{"formula": "PbBr₃", "sg": "C2/m", "case": "+2.25% shear strain between [100] and [010]", "xc": "r2SCAN+rVV10", "remark": "without LO-TO splitting", "highest optical phonon frequency at Γ [1/cm]": 231}
{"formula": "HgZn₄S₅", "sg": "R3m", "xc": "r2SCAN", "remark": "without LO-TO splitting", "highest optical phonon frequency at Γ [1/cm]": 340}
{"formula": "MnRh2Al3", "sg": "P4/mmm", "xc": "r2SCAN", "remark": "without LO-TO splitting", "highest optical phonon frequency at Γ [1/cm]": 397}
{"formula": "K2LiIrH6", "sg": "P-3m1", "xc": "LDA+SOC", "remark": "without LO-TO splitting", "highest optical phonon frequency at Γ [1/cm]": 1994}